La3RuBi in Pnma
functional: r2SCAN+rVV10
Bi 6s electron count per atom (filled states): 1.6
barycentre of the filled part of the Bi 6s band referenced to the Fermi energy: -10.86 eV
Bi 6p electron count per atom (filled states): 3.7
barycentre of the filled part of the Bi 6p band referenced to the Fermi energy: -2.42 eV

La2AuSn in P21/m
functional: r2SCAN
La 5d electron count per atom (filled states): 2.1
barycentre of the filled part of the La 5d band referenced to the Fermi energy: -2.00 eV
La 4f electron count per atom (filled states): 0.1
barycentre of the filled part of the La 4f band referenced to the Fermi energy: -1.63 eV
Au 5d electron count per atom (filled states): 9.5
barycentre of the filled part of the Au 5d band referenced to the Fermi energy: -4.91 eV

ThSbTe in P4/nmm
functional: r2SCAN+rVV10
Th 6d electron count per atom (filled states): 2.7
Th 5f electron count per atom (filled states): 0.6
barycentre of the filled part of the Th 5f band referenced to the Fermi energy: -2.21 eV
Sb 5s electron count per atom (filled states): 1.6
barycentre of the filled part of the Sb 5s band referenced to the Fermi energy: -9.81 eV
Sb 5p electron count per atom (filled states): 3.3

Sr2Pt3Al4Si in P-4m2
functional: r2SCAN
Pt 5d electron count per atom (filled states): 9.2
barycentre of the filled part of the Pt 5d band referenced to the Fermi energy: -3.75 eV
Al 3p electron count per atom (filled states): 2.2
barycentre of the filled part of the Al 3p band referenced to the Fermi energy: -3.40 eV
Si 3p electron count per atom (filled states): 3.1
barycentre of the filled part of the Si 3p band referenced to the Fermi energy: -3.55 eV

KCu2InF8 in I422
functional: r2SCAN+U
K 3p electron count per atom (filled states): 6.0
occupied K 3p band center relative to the valence band maximum: -9.09 eV
Cu 3d electron count per atom (filled states): 9.1
occupied Cu 3d band center relative to the valence band maximum: -2.22 eV
In 5s electron count per atom (filled states): 0.4
occupied In 5s band center relative to the valence band maximum: -4.97 eV

Ca4In3Si in Pmm2
functional: r2SCAN
In 5s electron count per atom (filled states): 1.4
barycentre of the filled part of the In 5s band referenced to the Fermi energy: -5.32 eV
In 5p electron count per atom (filled states): 2.9
barycentre of the filled part of the In 5p band referenced to the Fermi energy: -1.63 eV
Si 3p electron count per atom (filled states): 3.7
barycentre of the filled part of the Si 3p band referenced to the Fermi energy: -1.76 eV

ScInAl in P-6m2
functional: r2SCAN
Al 3p electron count per atom (filled states): 2.3
barycentre of the filled part of the Al 3p band referenced to the Fermi energy: -3.33 eV

ScCo4P2 in P42/mnm
functional: r2SCAN
Sc 3d electron count per atom (filled states): 2.0
barycentre of the filled part of the Sc 3d band referenced to the Fermi energy: -2.83 eV
Co 3d electron count per atom (filled states): 7.9
barycentre of the filled part of the Co 3d band referenced to the Fermi energy: -2.24 eV
P 3p electron count per atom (filled states): 3.8
barycentre of the filled part of the P 3p band referenced to the Fermi energy: -5.32 eV

SrAuBi3 in Pmn21
functional: r2SCAN+rVV10
Au 5d electron count per atom (filled states): 9.7
barycentre of the filled part of the Au 5d band referenced to the Fermi energy: -4.73 eV
Bi 6s electron count per atom (filled states): 1.9
barycentre of the filled part of the Bi 6s band referenced to the Fermi energy: -11.00 eV
Bi 6p electron count per atom (filled states): 3.5
barycentre of the filled part of the Bi 6p band referenced to the Fermi energy: -2.79 eV

Y2CuGa3 in Pmm2
functional: r2SCAN
Ga 4p electron count per atom (filled states): 2.4
barycentre of the filled part of the Ga 4p band referenced to the Fermi energy: -2.62 eV

LaNi3P2 in C2/m
functional: r2SCAN
P 3p electron count per atom (filled states): 3.8
barycentre of the filled part of the P 3p band referenced to the Fermi energy: -4.64 eV

VWCoIr in Pmmm
functional: r2SCAN
Ir 5d electron count per atom (filled states): 7.9
barycentre of the filled part of the Ir 5d band referenced to the Fermi energy: -3.74 eV